First-principles data

Formula	Case	Method	Shortest bond from adsorbate C to surface Ta [Å]	Shortest bond from adsorbate In to surface C [Å]	Largest change in In-C bond length on adsorption [Å]
In(CH3)3* on clean TaC(100)	0.78 intact molecules per nm²	r²SCAN+rVV10	2.77	2.35	0.064